DFT results

When monoclinic Cm3O2Cl5 in P21/m, monoclinic is calculated with r²SCAN+rVV10, the average volume per atom is 20.3 A^3/atom.